Simulation summary

With B3LYP-D4/C-PCM with 12 explicit outer waters, we obtain for Ga(C7H6N2)(OH)(H2O)4²⁺ (aq) (octahedral, singlet, ligand bound by 1 ring N, protonated at ring N; ligand, in any protonation state: benzimidazole) an average distance between Ga and the coordinating ring N of the ligand of 2.031 Å, an average Ga–OH bond length of 1.911 Å, a mean Ga–O(aqua) distance of 2.046 Å, a hydrogen-bond number NHB (donor: solute, acceptor: outer waters) of 8 and a number of solute–outer water hydrogen bonds with the solute as acceptor of 3.